DFT results

Calculations on Zn3S2Se (Cmc21) with HSEsol yield a theoretical lowest direct band-gap energy E_dir of 2.958 eV.